Computed values

Calculations on the band of the rock of CH3 bonded to C (mixed with the C-C stretch of CH3 bonded to C; the higher in wavenumber of 2 such; one mode per cell) at the reacting site after the step Si-H* + Hf(NEtMe)4 → Si-NEtMe* + HfH(NEtMe)3 on hydrogen-terminated silicon (100)-(2×1) with one hydrogen atom at each end of every dimer (slab model with a cell area of 1.2 nm²) with rev-vdW-DF2 (remark: not checked against measurements; the product may have lower forms) yield an IR band intensity per simulation cell (electric field along the surface normal) of 0.1 km/mol.

With r2SCAN+rVV10, we obtain for the band of the Mo-O stretch of O bonded to Mo and Si (mixed with the Si-O stretch of O bonded to Mo and Si; one mode per cell) at the reacting site before the step O-MoCl4* + H2O → O-MoCl3(OH)* + HCl (earlier: MoCl5 binds at O-H and loses Cl as HCl) on alpha-cristobalite SiO2 (101) surface carrying 4.9 × 10¹⁴ single silanols/cm² (slab model with a cell area of 1.6 nm²) (remark: not checked against measurements) an IR band intensity per simulation cell (electric field along the surface normal) of 370 km/mol.